Compound; Case; Theory; Remark; E(layer 3, under a dimer row) − E(layer 9) [eV]
H-covered Ge(001)-2×1; neutral Te atom on Ge's site, 1.28 nm² cell; RPBE//r2SCAN+rVV10; "r2SCAN+rVV10 missed its lab check; includes a rearrangement of the surface"; -0.83
clean Ge(001)-2×1, strained by −3.0% in its plane; neutral In atom on Ge's site, 1.20 nm² cell; HSE06-D3(BJ)//r2SCAN+rVV10; "r2SCAN+rVV10 missed its lab check; includes a rearrangement of the surface"; -0.35